HfTiO4 (hafnium titanate) [#13], (11-1) facet by DFT-r2SCAN -> VBM depth below vacuum 7.4 eV